PBEsol predicts that ZnNiGe2 [P-3m1, No. 164] has a mass density of 7.231 g cm⁻³, a nearest-neighbor distance averaged over all atoms of 2.411 Å, a lattice parameter along the a axis of 3.827 Å, a cell length c of 4.877 Å and an average of the 6 shortest interatomic distances from the Ge site of 2.535 Å.
r2SCAN predicts that NaTiO3 [P4mm] has a mass density of 3.029 g cm⁻³, a nearest-neighbor distance averaged over all atoms of 1.960 Å, a lattice parameter along the a axis of 3.599 Å, a cell length c of 5.030 Å and an average of the 8 shortest interatomic distances from the Na site of 2.601 Å.